Calculated properties

Calculations on an isolated sheet of WSSe (-0.8% biaxial strain in its plane) with r2SCAN yield a mean nearest-neighbor separation of 2.449 angstrom, a thickness between the outermost atoms of 3.241 angstrom, a minimum first-shell distance around W of 2.412 angstrom and a maximum first-shell W–neighbour separation r_max of 2.524 angstrom.
With PBEsol, we obtain for SiGe5N8 [Pm] (-1.5% uniaxial strain along [010], other dimensions held) a mean nearest-neighbor separation of 1.796 angstrom, a minimum first-shell distance around Ge of 1.809 angstrom and a maximum first-shell Ge–neighbour separation r_max of 1.867 angstrom.
Calculations on Ge3Si8C [Cm, no. 8] (-4.5% uniaxial strain along [100], other dimensions held) with r2SCAN yield a mean nearest-neighbor separation of 2.196 angstrom, a minimum first-shell distance around C of 1.925 angstrom and a maximum first-shell C–neighbour separation r_max of 2.110 angstrom.
Calculations on Re2VAl [F-43m, no. 216] (+3% uniaxial strain along [001], other dimensions held) with PBEsol yield a mean nearest-neighbor separation of 2.657 angstrom, a minimum first-shell distance around Al of 2.657 angstrom and a maximum first-shell Al–neighbour separation r_max of 2.657 angstrom.
Calculations on PbSi2 [I-4m2, no. 119] (on the lattice of SnSi2) with PBE yield a mean nearest-neighbor separation of 2.503 angstrom and a mean bond length between the Pb site and its 4 nearest neighbours of 2.614 angstrom.
With PBEsol, we obtain for Al3P2As [P3m1, no. 156] (-3.6% biaxial strain in the (0001) plane, other dimensions held) a mean nearest-neighbor separation of 2.331 angstrom, a minimum first-shell distance around As of 2.366 angstrom and a maximum first-shell As–neighbour separation r_max of 2.409 angstrom.
Calculations on Cr3Si-type V3As (+1.5% biaxial strain in the (110) plane, other dimensions held) with PBEsol yield a mean nearest-neighbor separation of 2.422 angstrom, a minimum first-shell distance around As of 2.623 angstrom and a maximum first-shell As–neighbour separation r_max of 2.648 angstrom.
With PBE, we obtain for TaMo2VC4 [R3m, no. 160] (-4.5% biaxial strain in the (10-10) plane, other dimensions held) a mean nearest-neighbor separation of 2.078 angstrom, a minimum first-shell distance around C of 2.018 angstrom and a maximum first-shell C–neighbour separation r_max of 2.188 angstrom.
Calculations on Al3B4N6P [Imm2, no. 44] (+3% biaxial strain in the (100) plane, other dimensions held) with PBE yield a mean nearest-neighbor separation of 1.732 angstrom, a minimum first-shell distance around B of 1.635 angstrom and a maximum first-shell B–neighbour separation r_max of 1.742 angstrom.
Calculations on InP (indium(III) phosphide) [P63mc, no. 186] (on the lattice of InAs) with PBE yield a mean nearest-neighbor separation of 2.672 angstrom and a mean bond length between the P site and its 4 nearest neighbours of 2.675 angstrom.
Calculations on ZrOSe [I-4m2, no. 119] (on the lattice of ZrOS) with PBEsol yield a mean nearest-neighbor separation of 2.256 angstrom and a mean bond length between the Se site and its 3 nearest neighbours of 2.457 angstrom.
With PBEsol, we obtain for Na3N (sodium nitride) [P6/mmm, no. 191] (+2.25% shear strain between [0001] and [1-100]) a mean nearest-neighbor separation of 2.458 angstrom, a minimum first-shell distance around N of 2.359 angstrom and a maximum first-shell N–neighbour separation r_max of 2.557 angstrom.
With PBE, we obtain for Fe2SeTe [P-6m2, no. 187] (on the lattice of Cd2SeTe) a mean nearest-neighbor separation of 2.700 angstrom and a mean bond length between the Fe site and its 8 nearest neighbours of 3.085 angstrom.
Calculations on VLuN2F2 [P-4m2, no. 115] (on the lattice of LuTaN2F2) with PBE (remark: doubtful) yield a mean nearest-neighbor separation of 2.003 angstrom.
With r2SCAN, we obtain for Zn2SSe [P3m1, no. 156] (-3.6% biaxial strain in the (0001) plane, other dimensions held) a mean nearest-neighbor separation of 2.321 angstrom, a minimum first-shell distance around Se of 2.365 angstrom and a maximum first-shell Se–neighbour separation r_max of 2.403 angstrom.
With PBEsol, we obtain for TiSiO4 (titanium orthosilicate) [P21/c, no. 14] (on the lattice of GeSiO4) a mean nearest-neighbor separation of 1.774 angstrom and a mean bond length between the Ti site and its 6 nearest neighbours of 1.912 angstrom.
Calculations on TiHf3O8 [I-42m, no. 121] (on the lattice of Hf3ZrO8) with PBE yield a mean nearest-neighbor separation of 1.992 angstrom and a mean bond length between the Ti site and its 4 nearest neighbours of 1.871 angstrom.
Calculations on Al2MgS2Se2 [C2, no. 5] (on the lattice of MgGa2S2Se2) with PBEsol yield a mean nearest-neighbor separation of 2.331 angstrom and a mean bond length between the Al site and its 4 nearest neighbours of 2.332 angstrom.
Calculations on an isolated sheet of Bi2PbTe4 with PBEsol yield a mean nearest-neighbor separation of 3.109 angstrom, a thickness between the outermost atoms of 11.27 angstrom, a lattice parameter a of 4.398 angstrom and a mean bond length between the Pb site and its 6 nearest neighbours of 3.196 angstrom.
Calculations on Ag2Nb3S6Te [Amm2] (+3% biaxial strain in the (001) plane, other dimensions held) with r2SCAN yield a mean nearest-neighbor separation of 2.536 angstrom, a minimum first-shell distance around Ag of 2.691 angstrom and a maximum first-shell Ag–neighbour separation r_max of 2.691 angstrom.
With r2SCAN, we obtain for Ga2TeS [Fmmm] (on the lattice of Al2TeS) a mean nearest-neighbor separation of 2.586 angstrom and a mean distance between the Ga site and its first-shell neighbors of 3.176 angstrom.
Calculations on zinc blende mercuric telluride (+1.5% shear strain between [110] and [001]) with PBEsol yield a mean nearest-neighbor separation of 2.817 angstrom, a minimum first-shell distance around Te of 2.817 angstrom and a maximum first-shell Te–neighbour separation r_max of 2.821 angstrom.
Calculations on AlP2N3 [P3m1, no. 156] (on the lattice of AlB2N3) with PBE+D3(BJ) yield a mean nearest-neighbor separation of 1.746 angstrom and a mean bond length between the P site and its 3 nearest neighbours of 1.717 angstrom.
With PBEsol, we obtain for InAlGaB5N8 [Pm, no. 6] (-2.25% biaxial strain in the (001) plane, other dimensions held) a mean nearest-neighbor separation of 1.604 angstrom, a minimum first-shell distance around N of 1.440 angstrom and a maximum first-shell N–neighbour separation r_max of 1.869 angstrom.